Computed values

According to r²SCAN, SrAg2O3 (Pmmn) has a stiffness matrix element C44 of 19.1 GPa, a stiffness matrix element C55 of 17.5 GPa and a stiffness matrix element C66 of 36.2 GPa.

According to r²SCAN, HfNiPdPt (Pmmm) has a mean imaginary dielectric constant ε₂ due to interband transitions at wavelengths of 800 to 2500 nm of 9.7.